1. 4H-carborundum, point defect Alᵢ, 4H polytype, charge +1: r2SCAN on-site IFC of Al (softest axis) 19.1 eV/Å², intermediate principal value of the onsite force-constant tensor Φii of the aluminum atom 22.5 eV/Å², Al self-force constant along the stiffest principal axis 41.0 eV/Å²